Calculated properties

| compound | case | method | remark | average high-frequency dielectric constant ε∞ |
|---|---|---|---|---|
| tetragonal Hf0.5Zr0.5O2 (P42/nmc) whose cation sites are 3.12% Y and 3.12% Sc and whose O sites are 1.56% vacant for charge compensation | stress-free, one quasi-random Hf15Zr15YScO63 cell | DFT-PBEsol | not checked against measurements | 5.33 |
| Pca2₁ HfO2 with 6.25% Te on the cation sites | stress-free, one quasi-random Hf30Te2O64 cell | hybrid DFT (HSE06) | not checked against measurements | 4.53 |
| zirconium-substituted tetragonal HfO2 (P42/nmc) with a cation doping level of 50% and sequential dopant filling of adjacent cation layers parallel to (100) of the ferroelectric phase | stress-free, Hf16Zr16O64 cell | DFT-PBEsol | not checked against measurements | 5.38 |
| tetragonal Hf0.5Zr0.5O2:Ge,Ti (P42/nmc, 6.25% Ge and 6.25% Ti relative to all cations) | stress-free, one quasi-random Hf14Zr14Ge2Ti2O64 cell | hybrid DFT (HSE06) | not checked against measurements; the tetragonal cell is distorted, and is tetragonal only on average; the cell is held, and may deform if free | 4.49 |
| tetragonal P42/nmc ZrO2 with Sm substituting 18.8% of the cation sites and charge-compensating vacancies on 4.69% of the O sites | stress-free, one quasi-random Zr26Sm6O61 cell | DFT-PBEsol | not checked against measurements; the tetragonal cell is distorted, and is tetragonal only on average; the cell is held, and may deform if free; nearer to cubic than to tetragonal | 5.36 |
| O-deficient t-HfO2 (P42/nmc) with 3.12% of O sites vacant and uncompensated | clamped to the polar phase's (111) plane at 0% biaxial strain, in its own lowest orientation, Hf32O62 cell | DFT (r2SCAN) | not checked against measurements; the tetragonal cell is distorted, and is tetragonal only on average | 5.07 |
| tetragonal P42/nmc Hf0.5Zr0.5O2 with Cd substituting 6.25% of the cation sites and charge-compensating vacancies on 3.12% of the O sites | stress-free, one quasi-random Hf15Zr15Cd2O62 cell | r2SCAN+rVV10 | not checked against measurements; the tetragonal cell is distorted, and is tetragonal only on average | 4.86 |
| Ni-doped monoclinic HfO2 (P21/c) with Ni on 3.12% of cation sites and charge-compensating vacancies on 1.56% of O sites | stress-free, one quasi-random Hf31NiO63 cell | hybrid DFT (HSE06) | not checked against measurements | 4.24 |
| t-phase (P42/nmc) Hf0.5Zr0.5O2 with Y dopants on 6.25% of cation sites and both compensating (1.56%) and uncompensated (1.56%) vacancies on the O sublattice | stress-free, one quasi-random Hf15Zr15Y2O62 cell | DFT (r2SCAN) | not checked against measurements; the tetragonal cell is distorted, and is tetragonal only on average | 5.01 |
| tetragonal HfO2:Y,Ta (P42/nmc, 3.12% Y and 3.12% Ta relative to all cations) | stress-free, one quasi-random Hf30YTaO64 cell | DFT-PBEsol | not checked against measurements; the cell is held, and may deform if free | 5.18 |
| Hf0.5Zr0.5O2 in the tetragonal P42/nmc phase with 6.25% silicon substitution on the cation sublattice | clamped to the polar phase's (111) plane at +2% biaxial strain, in its own lowest orientation, one quasi-random Hf15Zr15Si2O64 cell | DFT-PBEsol | not checked against measurements; the tetragonal cell is distorted, and is tetragonal only on average | 5.18 |
| tetragonal (P42/nmc) HfO2 with Al on 12.5% of the cation sites and F on 6.25% of the anion sites | stress-free, one quasi-random Hf28Al4O60F4 cell | DFT (LDA) | not checked against measurements; the tetragonal cell is distorted, and is tetragonal only on average; the cell is held, and may deform if free | 4.84 |
| polar o-HfO2 with 6.25% of the cations replaced by Fe and 1.56% of the O sites left vacant as compensation | stress-free, one quasi-random Hf30Fe2O63 cell | DFT-PBEsol | not checked against measurements | 5.32 |
| Ni-doped monoclinic ZrO2 (P21/c) with Ni on 6.25% of cation sites and charge-compensating vacancies on 3.12% of O sites | stress-free, one quasi-random Zr30Ni2O62 cell | DFT-PBEsol | not checked against measurements | 5.35 |
| monoclinic (P21/c) HfO2 with La on 12.5% and Ce on 6.25% of cation sites and compensating vacancies on 3.12% of O sites | stress-free, one quasi-random Hf26La4Ce2O62 cell | DFT (LDA) | not checked against measurements | 5.12 |
| polar o-Hf0.5Zr0.5O2 with 12.5% of the cations replaced by Dy and 3.12% of the O sites left vacant as compensation | stress-free, one quasi-random Hf14Zr14Dy4O62 cell | DFT-PBEsol | not checked against measurements | 5.16 |
| polar o-HfO2 with 6.25% of the cations replaced by Gd and 1.56% of the O sites left vacant as compensation | stress-free, one quasi-random Hf30Gd2O63 cell | r2SCAN+rVV10 | not checked against measurements | 4.69 |
| O-deficient t-HfO2 (P42/nmc) with 1.56% of O sites vacant and uncompensated | clamped to the polar phase's (001) plane at 0% biaxial strain, in its own lowest orientation, Hf32O63 cell | DFT (r2SCAN) | not checked against measurements | 4.86 |
| tetragonal (P42/nmc) HfO2 with Ca on 6.25% of the cation sites and compensating vacancies on 3.12% of the O sites | clamped to the polar phase's (001) plane at +2% biaxial strain, in its own lowest orientation, one quasi-random Hf30Ca2O62 cell | DFT (r2SCAN) | not checked against measurements; the tetragonal cell is distorted, and is tetragonal only on average | 4.54 |
| tetragonal P42/nmc ZrO2 with Dy substituting 6.25% of the cation sites and charge-compensating vacancies on 1.56% of the O sites | stress-free, one quasi-random Zr30Dy2O63 cell | DFT (LDA) | not checked against measurements | 5.53 |
| P21/c Hf0.5Zr0.5O2 with 3.12% of the cations replaced by La and 3.12% by Ta | stress-free, one quasi-random Hf15Zr15LaTaO64 cell | r2SCAN+rVV10 | not checked against measurements | 4.77 |
| polar orthorhombic (Pca2_1) ZrO2, La on 6.25% of cation sites, Ge on 3.12% of cation sites, compensating O vacancies on 1.56% of O sites | stress-free, one quasi-random Zr29La2GeO63 cell | r2SCAN+rVV10 | not checked against measurements | 4.97 |
| monoclinic (P21/c) HfO2 with Si on 9.38% of the cation sites | stress-free, one quasi-random Hf29Si3O64 cell | r2SCAN+rVV10 | not checked against measurements; the monoclinic phase is strongly distorted | 4.46 |
| tetragonal P42/nmc HfO2 with In substituting 12.5% of the cation sites and charge-compensating vacancies on 3.12% of the O sites | stress-free, one quasi-random Hf28In4O62 cell | DFT (r2SCAN) | not checked against measurements; the tetragonal cell is distorted, and is tetragonal only on average; the cell is held, and may deform if free | 4.67 |
| monoclinic (P21/c) ZrO2 with S on 6.25% of the anion sites | stress-free, Zr32O60S4 cell | DFT (r2SCAN) | not checked against measurements | 5.36 |
| tetragonal P42/nmc ZrO2 with Ga substituting 6.25% of the cation sites and charge-compensating vacancies on 1.56% of the O sites | clamped to the polar phase's (111) plane at +1% biaxial strain, in its own lowest orientation, one quasi-random Zr30Ga2O63 cell | DFT (r2SCAN) | not checked against measurements | 4.97 |
| tetragonal (P42/nmc) Hf0.5Zr0.5O2 | clamped to the polar phase's (111) plane at +1% biaxial strain, in its own lowest orientation, one quasi-random Hf16Zr16O64 cell | DFT (r2SCAN) | not checked against measurements | 4.89 |
| tetragonal (P42/nmc) ZrO2 with Y on 12.5% of the cation sites and compensating vacancies on 3.12% of the O sites | clamped to the polar phase's (111) plane at -2% biaxial strain, in its own lowest orientation, one quasi-random Zr28Y4O62 cell | DFT-PBEsol | not checked against measurements; the tetragonal cell is distorted, and is tetragonal only on average | 5.39 |
| polar orthorhombic (Pca21) HfO2 with Al on 6.25% of the cation sites, Sc on 6.25% of the cation sites and compensating vacancies on 3.12% of the O sites | stress-free, one quasi-random Hf28Al2Sc2O62 cell | hybrid DFT (HSE06) | not checked against measurements; the polar phase is strongly distorted; the cell is held, and may deform if free | 4.28 |
| tetragonal polymorph of ZrO2 (P42/nmc) with 6.25% of its cations replaced by La, one cation plane normal to the polar phase's b axis being filled before the adjacent one is started, and 1.56% of its O sites left vacant to balance the charge | stress-free, Zr30La2O63 cell | DFT (LDA) | not checked against measurements; the tetragonal cell is distorted, and is tetragonal only on average | 5.53 |
| ZrO2 in the tetragonal P42/nmc phase with 12.5% cerium substitution on the cation sublattice | stress-free, one quasi-random Zr28Ce4O64 cell | DFT-PBEsol | not checked against measurements | 5.91 |
| monoclinic (P21/c) HfO2 with Ca on 3.12% of the cation sites and Nb on 6.25% of the cation sites | stress-free, one quasi-random Hf29Nb2CaO64 cell | r2SCAN+rVV10 | not checked against measurements | 4.68 |